Calculated properties

| formula | space group | theory | remark | electron effective mass m* [m_0] |
|---|---|---|---|---|
| NbInTlKTe4 | I222 | DFT (r2SCAN) | - | 0.88 |
| CsTlSnCl5Br | Imm2 | DFT (LDA) | - | 0.35 |
| SnLi2GeSe2S2 | Fmm2 | AM05 | - | 0.32 |
| TiSiC2 | P-4m2 | BEEF-vdW | - | 0.54 |
| MgCd3S2Se2 | R3m | DFT (r2SCAN) | - | 0.16 |
| RuFrF6 | R-3 | r2SCAN+rVV10 | doubtful | 5.28 |
| YScCu2O2Se2 | P4mm | DFT (r2SCAN) | - | 1.76 |
| Ca2Nb2O7 | C2/m | DFT (r2SCAN) | doubtful | 2.49 |